interphase-boundary diffusion of Al along coincidence-matched Ru(0001)/Ti-terminated TiN(111), matched at 16:13 surface cells, rotated by 13.9°, TiN strained by 0.3% and 0.3%
functional: GGA-PBEsol
remark: the same calculation in r2SCAN missed its lab check; an idealized interface
Arrhenius activation energy for diffusion along [21̄1̄0], including any point-defect formation term: 3.86 eV
Arrhenius activation energy for diffusion along [011̄0], including any point-defect formation term: 3.86 eV
minimum activation energy over directions, referenced to bulk diffusion: -1.18 eV
lowest grain-boundary diffusion activation energy relative to bulk, including the segregation energy: -1.50 eV

Hf diffusion along the (10-11)[1-210] symmetric tilt grain boundary in hcp Ru
functional: RPBE
remark: the same calculation in r2SCAN missed its lab check
Arrhenius activation energy for diffusion along [12̄10], including any point-defect formation term: 3.50 eV
Arrhenius activation energy for diffusion along [101̄2̄], including any point-defect formation term: 4.27 eV
minimum activation energy over directions, referenced to bulk diffusion: -1.01 eV
lowest grain-boundary diffusion activation energy relative to bulk, including the segregation energy: -1.51 eV

in-plane Ru diffusion in the Σ5 (310)/[001] symmetric tilt GB of BCC Mo
functional: r²SCAN
remark: this method missed its lab check
Arrhenius activation energy for diffusion along [001], including any point-defect formation term: 2.43 eV
Arrhenius activation energy for diffusion along [13̄0], including any point-defect formation term: 2.43 eV
minimum activation energy over directions, referenced to bulk diffusion: -1.50 eV
lowest grain-boundary diffusion activation energy relative to bulk, including the segregation energy: -2.18 eV

C grain-boundary diffusion in the Σ = 11 (113)[11̄0] symmetric tilt GB of FCC Ir
functional: RPBE
remark: the same calculation in r2SCAN missed its lab check
Arrhenius activation energy for diffusion along [11̄0], including any point-defect formation term: 0.95 eV
Arrhenius activation energy for diffusion along [332̄], including any point-defect formation term: 1.07 eV
minimum activation energy over directions, referenced to bulk diffusion: -0.54 eV
lowest grain-boundary diffusion activation energy relative to bulk, including the segregation energy: -1.04 eV

boundary diffusion of Ag along the Σ5 (001) TGB in face-centered cubic Cu
functional: r²SCAN
remark: this method missed its lab check
Arrhenius activation energy for diffusion along [310], including any point-defect formation term: 0.94 eV
Arrhenius activation energy for diffusion along [1̄30], including any point-defect formation term: 1.06 eV
minimum activation energy over directions, referenced to bulk diffusion: -0.86 eV
lowest grain-boundary diffusion activation energy relative to bulk, including the segregation energy: -1.38 eV

Bi migration along the Ti-terminated Cu(111)/TiN(111) coincidence interface, matched at 4:3 surface cells, rotated by 30°, TiN strained by -2.4% and -2.4%
functional: GGA-PBEsol
remark: the same calculation in r2SCAN missed its lab check; an idealized interface
Arrhenius activation energy for diffusion along [1̄01], including any point-defect formation term: 0.98 eV
Arrhenius activation energy for diffusion along [12̄1], including any point-defect formation term: 0.98 eV
minimum activation energy over directions, referenced to bulk diffusion: -0.58 eV
lowest grain-boundary diffusion activation energy relative to bulk, including the segregation energy: -1.01 eV

N diffusion along the coincidence interface of Mo(110) with N-terminated WC-type TaN(0001), matched at 15:14 surface cells, rotated by 0.4°, TaN strained by 1.4% and -0.7%
functional: RPBE
remark: the same calculation in r2SCAN missed its lab check; an idealized interface
Arrhenius activation energy for diffusion along [1̄11], including any point-defect formation term: 2.17 eV
Arrhenius activation energy for diffusion along [11̄2], including any point-defect formation term: 2.17 eV
minimum activation energy over directions, referenced to bulk diffusion: 1.49 eV
lowest grain-boundary diffusion activation energy relative to bulk, including the segregation energy: -0.44 eV

platinum diffusion in the Rh lattice
functional: GGA-PBEsol
remark: the same calculation in r2SCAN missed its lab check
activation energy of diffusion, E_a, with any defect formation energy included: 3.98 eV

Ru diffusion along the coincidence interface of Rh(111) with O-terminated α-quartz SiO2(0001), matched at 13:4 surface cells, rotated by 13.9°, SiO2 strained by -1.5% and -1.5%
functional: RPBE
remark: the same calculation in r2SCAN missed its lab check; an idealized interface
Arrhenius activation energy for diffusion along [1̄01], including any point-defect formation term: 2.68 eV
Arrhenius activation energy for diffusion along [12̄1], including any point-defect formation term: 2.68 eV

C diffusion along the coincidence interface of Cu(111) with two sheets of graphene, matched at 12:13 surface cells, rotated by 16.1°, graphene strained by -1.5% and -1.5%
functional: RPBE+D4
remark: the same calculation in r2SCAN missed its lab check; an idealized interface; its electronic state is unsure; its dispersion energy is unsure
Arrhenius activation energy for diffusion along [1̄01], including any point-defect formation term: 0.33 eV
Arrhenius activation energy for diffusion along [12̄1], including any point-defect formation term: 0.33 eV
minimum activation energy over directions, referenced to bulk diffusion: -0.90 eV
lowest grain-boundary diffusion activation energy relative to bulk, including the segregation energy: -1.21 eV

diffusion of O along the Σ3 (112) symmetric tilt grain boundary with a [11̄0] tilt axis in bcc Nb
functional: GGA-PBEsol
remark: the same calculation in r2SCAN missed its lab check
Arrhenius activation energy for diffusion along [11̄0], including any point-defect formation term: 1.53 eV
Arrhenius activation energy for diffusion along [111̄], including any point-defect formation term: 1.53 eV
minimum activation energy over directions, referenced to bulk diffusion: 0.45 eV
lowest grain-boundary diffusion activation energy relative to bulk, including the segregation energy: 0.16 eV

boundary diffusion of Cl along the commensurate (coincidence) Cu(111)/3C-SiC(111) interface, Si termination, matched at 13:9 surface cells, rotated by 13.9°, SiC strained by -1.4% and -1.4%
functional: GGA-PBEsol
remark: the same calculation in r2SCAN missed its lab check; an idealized interface
Arrhenius activation energy for diffusion along [1̄01], including any point-defect formation term: 2.62 eV
Arrhenius activation energy for diffusion along [12̄1], including any point-defect formation term: 2.62 eV
minimum activation energy over directions, referenced to bulk diffusion: 1.02 eV
lowest grain-boundary diffusion activation energy relative to bulk, including the segregation energy: -0.31 eV

S diffusion along the coincidence interface of Cu(111) with N-terminated wurtzite AlN(000-1), matched at 13:9 surface cells, rotated by 13.9°, AlN strained by -2.2% and -2.2%
functional: r²SCAN
remark: this method missed its lab check; an idealized interface; the cell's two interfaces act on each other across the thin layer
Arrhenius activation energy for diffusion along [1̄01], including any point-defect formation term: 0.57 eV
Arrhenius activation energy for diffusion along [12̄1], including any point-defect formation term: 0.57 eV
minimum activation energy over directions, referenced to bulk diffusion: -0.91 eV
lowest grain-boundary diffusion activation energy relative to bulk, including the segregation energy: -1.59 eV

Al diffusion along the coincidence interface of Ir(111) with Ti-terminated TiN(111), matched at 16:13 surface cells, rotated by 13.9°, TiN strained by 0.8% and 0.8%
functional: GGA-PBEsol
remark: the same calculation in r2SCAN missed its lab check; an idealized interface; metastable, as the host can rebuild around the defect
Arrhenius activation energy for diffusion along [1̄01], including any point-defect formation term: 4.14 eV
Arrhenius activation energy for diffusion along [12̄1], including any point-defect formation term: 4.14 eV
minimum activation energy over directions, referenced to bulk diffusion: -0.31 eV
lowest grain-boundary diffusion activation energy relative to bulk, including the segregation energy: -0.36 eV

N diffusion along the coincidence interface between Cu (111) and Ti (0001), matched at 4:3 surface cells, rotated by 30°, Ti strained by -0.6% and -0.6%
functional: GGA-PBEsol
remark: the same calculation in r2SCAN missed its lab check; an idealized interface; metastable, as the host can rebuild around the defect; the defect probably lies lower away from the interface
Arrhenius activation energy for diffusion along [1̄01], including any point-defect formation term: 0.13 eV
Arrhenius activation energy for diffusion along [12̄1], including any point-defect formation term: 0.13 eV
minimum activation energy over directions, referenced to bulk diffusion: -0.95 eV
lowest grain-boundary diffusion activation energy relative to bulk, including the segregation energy: -4.64 eV

Sn diffusion along the coincidence interface between Cu (111) and Ru (0001), matched at 13:12 surface cells, rotated by 16.1°, Ru strained by -2.7% and -2.7%
functional: r²SCAN
remark: this method missed its lab check; an idealized interface
Arrhenius activation energy for diffusion along [1̄01], including any point-defect formation term: 1.46 eV
Arrhenius activation energy for diffusion along [12̄1], including any point-defect formation term: 1.46 eV
minimum activation energy over directions, referenced to bulk diffusion: -0.22 eV
lowest grain-boundary diffusion activation energy relative to bulk, including the segregation energy: -0.66 eV